Calculated properties

## Ga₃Sc₂N₅ (Imm2, no. 44)
r2SCAN results
lowest zone-centre optic mode frequency (negative when imaginary): 119.2 cm-1

## TiPTe (Immm, no. 71), on the lattice of TiPSe
HSE06 results
lowest zone-centre optic mode frequency (negative when imaginary): 145.2 cm-1

## Ga₄InP₅ (I4̄m2, no. 119)
SevenNet-l3i5 (machine-learned potential) results
lowest zone-centre optic mode frequency (negative when imaginary): 62.22 cm-1

## SnPtS2Se2 (C2/m), -0.8% uniaxial strain along [001]
r2SCAN+D3(BJ) results
lowest zone-centre optic mode frequency (negative when imaginary): 87.44 cm-1